First-principles data

compound, symmetry, system, method, remark, isotropic hyperfine coupling constant of ¹⁷⁷Hf [MHz], ¹⁷⁷Hf anisotropic hyperfine parameter b (A∥ = a + 2b) [MHz]
monoclinic hafnium oxide, P21/c, "N–Si defect pair (N(O)–Si(Hf)), charge +2, spin 1/2, on the O site with 3 Hf at a mean 2.08 Å, about C1 symmetry, nucleus: Hf with 6 O at 2.04 to 2.24 Å and 1 N at 2.22 Å, 2.22 Å from the atom with the most spin", DFT-HSE06, the isotropic part lacks core polarization, -10.5, -0.61
ordered Hf0.5Zr0.5O2, Pc, "C–vacancy defect pair (C(O)–Va(O)), polar orthorhombic phase, Hf and Zr in alternate (001) planes, charge -1, spin 1/2, on the O site with 1 Hf and 2 Zr at a mean 2.11 Å and the O site with 2 Hf and 2 Zr at a mean 2.19 Å, about C1 symmetry, nucleus: Hf with 6 O at 2.09 to 2.29 Å and 1 C at 2.15 Å, 6.14 Å from the atom with the most spin", r2SCAN on HSE06 geometries, this charge is never the stable one; the isotropic part lacks core polarization, 42.0, 1.46
hafnon (hafnium silicate), -, "vacant Si site, charge 0, spin 1, about C1 symmetry, nucleus: Hf with 8 O at 1.97 to 2.36 Å, 4.19 Å from the atom with the most spin", DFT-HSE06, "a lower, rearranged state exists; the state is in doubt; the isotropic part lacks core polarization", 6.12, 0.64